{"formula": "Sr3Ta6Si4O26", "sg": "P-62m", "xc": "r²SCAN", "effective hole mass parallel to the ab plane [m_e]": 42, "m*_h,∥c [m_e]": 5.3}
{"formula": "BaPrAlSe4", "sg": "P2_1/m", "xc": "r²SCAN+rVV10", "b-axis hole effective mass [m_e]": 0.25, "hole effective mass at 5° from the normal to the bc plane [m_e]": 3.0, "effective mass of holes at 5° to the c-axis [m_e]": 5.0}
{"formula": "ZnTeI", "sg": "C2/m", "xc": "r²SCAN+rVV10", "b-axis hole effective mass [m_e]": 0.21, "m_h* at 14° from [101] [m_e]": 1.2, "m_h* at 15° from [10−1] [m_e]": 3.3}
{"formula": "K3I2Br", "sg": "Immm", "xc": "r²SCAN+rVV10", "effective hole mass parallel to a [m_e]": 0.87, "b-axis hole effective mass [m_e]": 3.7, "m*_h,∥c [m_e]": 4.4}
{"formula": "C18H16BrNO2", "sg": "P-1", "xc": "r²SCAN+rVV10", "effective hole mass parallel to a [m_e]": 8.1}
{"formula": "Ba3HfNb4O15", "sg": "P4bm", "xc": "r²SCAN", "m*_h,∥c [m_e]": 0.27}
{"formula": "C6H4N2O2S", "sg": "P21/c", "xc": "r²SCAN+rVV10", "m_h* at 15° from [10−1] [m_e]": 4.4, "m_h* at 2° from [101] [m_e]": 5.3, "b-axis hole effective mass [m_e]": 8.2}
{"formula": "NaTh2P3", "sg": "Immm", "xc": "r²SCAN+rVV10", "b-axis hole effective mass [m_e]": 0.39, "m*_h,∥c [m_e]": 0.63, "effective hole mass parallel to a [m_e]": 0.94}
{"formula": "C10H10N2O8", "sg": "P-1", "xc": "r²SCAN+rVV10", "effective hole mass m_h parallel to [110] [m_e]": 3.4}
{"formula": "FrK5Cl6", "sg": "C2/m", "xc": "r²SCAN+rVV10", "m_h* at 4° from [101] [m_e]": 5.1, "b-axis hole effective mass [m_e]": 8.3, "m_h* at 3° from [10−1] [m_e]": 26}
{"formula": "tantalum pentoxide (Ta2O5)", "sg": "Pmma", "xc": "r²SCAN", "b-axis hole effective mass [m_e]": 1.1, "effective hole mass parallel to a [m_e]": 2.6, "m*_h,∥c [m_e]": 3.3}
{"formula": "AgHgI", "sg": "Pm", "xc": "r²SCAN+rVV10", "hole effective mass m_h* at 18° from [100] [m_e]": 0.49, "m_h* (18° from c*) [m_e]": 1.7, "b-axis hole effective mass [m_e]": 3.6}
{"formula": "Gd2MgCoO6", "sg": "R-3", "xc": "r²SCAN+U", "effective hole mass parallel to the ab plane [m_e]": 4.4, "m*_h,∥c [m_e]": 0.71}
{"formula": "ordered AuAlSe1.5S0.5", "sg": "C2", "xc": "r²SCAN", "hole effective mass m_h* at 2° from [100] [m_e]": 0.70, "m_h* (2° from c*) [m_e]": 3.0, "b-axis hole effective mass [m_e]": 3.4}
{"formula": "PdPaBr6", "sg": "C2/m", "xc": "r²SCAN+rVV10", "m*_h,∥c [m_e]": 1.4, "b-axis hole effective mass [m_e]": 11}
{"formula": "Rb2GdErS4", "sg": "P-3m1", "xc": "r²SCAN+rVV10", "effective hole mass parallel to the ab plane [m_e]": 0.76}